## iridium monosilicide [Pnma, no. 62], Ni dopant on a Si site (Ni_Si)
RPBE on r2SCAN geometries results
μ(Ni): 0.48 Bohr magnetons